Computed values

## Zn4SSeTe2 (No. 121)
hybrid DFT (HSE06) results
theoretical bandgap: 1.95 eV